Computed values

## bare MgO(100), O atom (bonded to H and C, and to Mg of the surface; donating an H bond to O) of intact adsorbed EtOH, coverage 0.71 per nm²
PBEsol ΔSCF on r2SCAN+rVV10 geometries results
remark: not checked against measurements
core-level O 1s binding-energy shift (relative to O bonded to H and C in gaseous EtOH): -1.48 eV

## amorphous InGaZnO4 of low density (4.75 g/cm³), O atom (neighbours Zn at 1.86 Å (which has 3 O), Zn at 1.90 Å (4 O), In at 2.16 Å (6 O); 2.95 Å from the defect) at an O vacancy holding one H (charge -1; as H on metal; the missing O was bonded to 1 In and 2 Ga; nearest metals Ga at 1.6 Å, Ga at 1.8 Å, In at 2.3 Å, Zn at 3.2 Å and Zn at 3.2 Å)
HSE06 ΔSCF on r2SCAN geometries results
remark: not checked against measurements; a learned potential made the glass; metals trap two of the electrons, and in HSE06 such forms are almost never as stable as charge +1; without the cell's charged background, about 0.2 eV higher per unit of positive charge
O 1s binding energy relative to the average for oxygen in the defect-free film: -0.64 eV

## amorphous indium gallium zinc oxide with an atomic ratio of In:Ga:Zn = 1:3:6, O atom (neighbours Ga at 1.83 Å (which has 4 O), Ga at 1.85 Å (4 O), Ga at 2.05 Å (6 O)), quenched sample no. 3, free of defects
r2SCAN ΔSCF results
remark: not checked against measurements; a learned potential made the glass
O 1s binding energy relative to the average for oxygen in the defect-free film: 0.43 eV

## In2O3 in the amorphous state, O atom (neighbours In at 2.08 Å (which has 5 O), In at 2.15 Å (6 O), In at 2.15 Å (6 O); 3.3 Å from the defect) at an O vacancy holding one H (charge +1; as H on metal; the missing O was bonded to 3 In; nearest metals In at 2.3 Å, In at 2.7 Å, In at 2.8 Å, In at 2.8 Å and In at 3.6 Å)
LAK ΔSCF on r2SCAN geometries results
remark: not checked against measurements; a learned potential made the glass; without the cell's charged background, about 0.2 eV higher per unit of positive charge
O 1s binding energy relative to the average for oxygen in the defect-free film: -0.38 eV

## SiO2 on Si(001) (model 2), O atom (bonded to 2 Si at 1.64 to 1.65 Å with an angle of 163°; 3.8 Å from the defect's centre; 2.4 Å into the amorphous SiO2 from the interface) at interstitial H (charge +1; 5.4 Å into the amorphous SiO2 from the interface) in a stack
r2SCAN ΔSCF on HSE06 geometries results
remark: atoms' shifts narrowly missed their lab check; one small model of the interface
O 1s XPS peak shift toward higher binding energy from the average position inside the amorphous SiO2 before the defect is introduced: 0.74 eV

## amorphous SiO2 on an amorphous InGaZnO4 substrate, O atom (bonded to 1 H at 0.97 Å, 2 Zn at 2.05 to 2.15 Å and 1 In at 2.30 Å; bonded to the added H; 5.2 Å into the amorphous InGaZnO4 from the interface) at interstitial H (charge +1; 6.0 Å into the amorphous InGaZnO4 from the interface) in a stack
r2SCAN ΔSCF on HSE06 geometries results
remark: atoms' shifts narrowly missed their lab check; one small model of the interface
ΔE_B(O 1s) relative to the same atom in the defect-free system: 2.19 eV

## sinoite (disilicon dinitride oxide), substitutional Sb impurity at the Si site (Sb_Si), charge +1, atom: O with 1 Si at 1.66 Å and 1 Sb at 1.87 Å, 1.9 Å from the defect
PBEsol ΔSCF on r2SCAN geometries results
remark: such values missed their lab check
O 1s core-level binding energy shift from the defect-free crystal: 0.85 eV

## a-InGaO (In:Ga = 1:5), O atom (neighbours Ga at 1.83 Å (which has 5 O), Ga at 1.89 Å (4 O), Ga at 1.99 Å (6 O)), quenched sample no. 2, free of defects
HSE06 ΔSCF on r2SCAN geometries results
remark: not checked against measurements; a learned potential made the glass
O 1s binding energy relative to the average for oxygen in the defect-free film: -0.35 eV